Mg2HfIn [P4/mmm] / DFT-PBEsol / resistivity ρ at 300 K 14.5 μΩ cm
K2H6SiO6 [R-3] / MACE-MPA-0 (machine-learned potential) / mean atomic volume 10.2 A^3/atom